With PBEsol, we obtain for Te transport along the Σ9 (221) symmetric [1-10]-tilt grain boundary in face-centered cubic Ag (remark: the same calculation in r2SCAN missed its lab check) a substitutional tellurium energy relative to the most stable tellurium state there of 0.00 eV, an energy of the Te_Ag–V_Ag pair relative to the most stable Te state there of 0.14 eV and an E(Te interstitial or interstitialcy) − E(most stable Te state there) of 0.83 eV.